DFT results

r²SCAN gives tetragonal BCr a total magnetic moment per atom of 0.00 μB/atom.
optB86b-vdW gives P2Se6Sn2 in C2/m a total magnetic moment per atom of 0.00 μB/atom.